Calculated properties

formula  symmetry  theory  result
Cd6 Mg1 S8 Zn1  Pm  DFT-PBEsol  mean Zn–neighbor distance (4 nearest neighbors) 2.379 Å; mean Mg–neighbor distance (4 nearest neighbors) 2.475 Å
Cd1 S1 Se1 Te2 Zn3  Amm2  DFT-PBEsol  mean Zn–neighbor distance (4 nearest neighbors) 2.530 Å
Be1 Hg3 Te5 Zn1  Pm  DFT-r2SCAN  mean Zn–neighbor distance (4 nearest neighbors) 2.655 Å; mean Hg–neighbor distance (4 nearest neighbors) 2.812 Å
S2 Se1 Te3 Zn6  Cm  DFT-HSE06  mean Zn–neighbor distance (4 nearest neighbors) 2.529 Å
BeZn3SeTe3  Cm  DFT-HSE06  mean Zn–neighbor distance (4 nearest neighbors) 2.600 Å
Mg3 S1 Se4 Zn2  C2  DFT-PBEsol  mean Zn–neighbor distance (4 nearest neighbors) 2.425 Å; mean Mg–neighbor distance (4 nearest neighbors) 2.543 Å
AgZn2GaTe4  Pm  DFT-PBEsol  mean Zn–neighbor distance (4 nearest neighbors) 2.645 Å
Ba2 O3 Zn1  C2/c  DFT-HSE06  mean Zn–neighbor distance (4 nearest neighbors) 1.991 Å
Cl8 K2 Pd1 Zn2  C2/m  DFT-PBEsol  mean Zn–neighbor distance (4 nearest neighbors) 2.298 Å
Cu1 S8 W2 Zn1  C2  r2SCAN+rVV10  mean Zn–neighbor distance (4 nearest neighbors) 2.329 Å; mean Cu–neighbor distance (4 nearest neighbors) 2.265 Å
Mg4 Se1 Te7 Zn4  Pmm2  DFT-HSE06  mean Zn–neighbor distance (4 nearest neighbors) 2.659 Å
HgZn2CdS4  Pm  DFT-PBEsol  mean Zn–neighbor distance (4 nearest neighbors) 2.363 Å; mean Cd–neighbor distance (4 nearest neighbors) 2.494 Å
Cd3 Mg4 Se8 Te2 Zn3  Cm  DFT-PBEsol  mean Zn–neighbor distance (4 nearest neighbors) 2.481 Å; mean Cd–neighbor distance (4 nearest neighbors) 2.645 Å